Calculated properties

Within r²SCAN, LuIn2Al (P4/mmm) is found to have a theoretical bandgap of 0.00 eV.
Nb$_3$B$_4$ (No. 71) ((100) in-plane biaxial strain of -1.6%) was studied in GGA-PBEsol, where its theoretical bandgap equals 0.00 eV. Experimentally, unstrained Nb3B4 (Immm) has a band gap of 0 eV (metallic, no gap).
Cd$_3$WN$_4$ (No. 121) was studied in SCAN+rVV10, where its theoretical bandgap equals 1.23 eV.
Within HSE06+D3(BJ), Na$_2$ThBrCl$_5$ (No. 8) is found to have a theoretical bandgap of 6.09 eV.
Within EV93, Rb$_3$LaI$_6$ (No. 12) is found to have a theoretical bandgap of 3.16 eV.
Within HSE12, Hf$_3$ScN (No. 63) is found to have a theoretical bandgap of 0.00 eV.
Co$_3$GeAl$_2$ (No. 123) was studied in r2SCAN-L, where its theoretical bandgap equals 0.00 eV.
SnTi2CGe2 (I-4m2) (on the lattice of SnSi2CGe2) was studied in HSE, where its theoretical bandgap equals 0.00 eV.